{"compound": "(10-10) rhombohedral Pd5Ni surface", "space_group": "No. 155", "system": "6.7 Å film", "method": "r2SCAN meta-GGA", "net magnetic moment [μB/atom]": 0.47}
{"compound": "(11-20) rhombohedral Pb2TaRuO6 surface", "space_group": "No. 148", "system": "5.6 Å film", "method": "GGA-PBEsol", "surface energy [J/m2]": 0.81}
{"compound": "(100) tetragonal Ga3Al2As2Sb3 surface", "space_group": "No. 119", "system": "8.4 Å film", "method": "HLE17", "remark": "doubtful: the cells may differ in a second way, such as a distortion that only some of them made, so their differences needn't come from the stated change", "electron affinity [eV]": 4.85}
{"compound": "(010) monoclinic LaPd2Sn2 surface", "space_group": "No. 12", "system": "10.2 Å film", "method": "TM", "remark": "doubtful: it includes the strain energy of another functional's geometry", "surface energy [J/m2]": 1.43}